Computed values

Calculations on a Ti6N5(110) slab in C2/m (film thickness 8.5 Å) with r2SCAN+D3(BJ)-ATM yield an electronic density of states near the Fermi level (within about 0.2 eV) of 0.513 states/eV per atom.
Calculations on a Rh3CoGa4(110) slab in P4/mmm (film thickness 8.4 Å) with r2SCAN meta-GGA yield an electronic density of states near the Fermi level (within about 0.2 eV) of 0.391 states/eV per atom, a DOS spin polarization near EF of -12.19 % and a maximum atom-resolved spin moment of 1.113 μ_B.
Calculations on a ScHfAu4(010) slab in C2/m (film thickness 7.0 Å) with r2SCAN meta-GGA yield an electronic density of states near the Fermi level (within about 0.2 eV) of 0.583 states/eV per atom.
With r2SCAN+SOC, we obtain for a TaNbVW(110) slab in F-43m (film thickness 11.2 Å) an electronic density of states near the Fermi level (within about 0.2 eV) of 1.187 states/eV per atom.
Calculations on a TaRhCoZn(100) slab in I-4m2 (film thickness 6.0 Å) with HSE12+SOC yield an electronic density of states near the Fermi level (within about 0.2 eV) of 0.354 states/eV per atom.
Calculations on YCo2Si2 in I4/mmm with DFT (PBEsol) yield an electronic density of states near the Fermi level (within about 0.2 eV) of 0.560 states/eV per atom.
Calculations on a Hf6CN5(100) slab in C2/m (film thickness 20.3 Å) with DFT-LDA yield an electronic density of states near the Fermi level (within about 0.2 eV) of 0.265 states/eV per atom.
With DFT (PBEsol), we obtain for a Fe3Ni(0001) slab in R-3m (film thickness 4.8 Å) an electronic density of states near the Fermi level (within about 0.2 eV) of 1.051 states/eV per atom, a DOS spin polarization near EF of -53.02 % and a maximum atom-resolved spin moment of 2.841 μ_B.
With r2SCAN+SOC, we obtain for Ca2BiAs in P4/mmm (remark: doubtful) an electronic density of states near the Fermi level (within about 0.2 eV) of 0.455 states/eV per atom and a Fermi velocity averaged over the Fermi surface of 7.291 10⁵ m/s.
Calculations on a Ta2Pt(101) slab in I4/mcm (film thickness 12.0 Å) with r2SCAN meta-GGA yield an electronic density of states near the Fermi level (within about 0.2 eV) of 0.863 states/eV per atom.
With DFT-LDA, we obtain for a (100) thin film of Pt2Ag5 (~9 Å slab cut parallel to {310} of the cubic parent structure, with Li occupying the outermost Ag sites) (remark: doubtful) an electronic density of states near the Fermi level (within about 0.2 eV) of 0.337 states/eV per atom.
With DFT (PBEsol), we obtain for NbW2 in P-3m1 an electronic density of states near the Fermi level (within about 0.2 eV) of 0.432 states/eV per atom.
With DFT-LDA, we obtain for a (100) film of IrCu (about 11 Å thick ({111} on the underlying cubic axes), with Al for the outermost Cu) an electronic density of states near the Fermi level (within about 0.2 eV) of 0.880 states/eV per atom.
With WC, we obtain for BaAu2InSn in P4/nmm an electronic density of states near the Fermi level (within about 0.2 eV) of 0.529 states/eV per atom.
With DFT (PBEsol), we obtain for an ordered Hf0.6Zr0.4C(110) slab in I4/mmm (film thickness 9.3 Å) an electronic density of states near the Fermi level (within about 0.2 eV) of 0.168 states/eV per atom.
With DFT (PBEsol), we obtain for the (001) surface of BaIn4Ge2 in P42/mnm (8.9 Å film) (remark: doubtful) an electronic density of states near the Fermi level (within about 0.2 eV) of 0.523 states/eV per atom.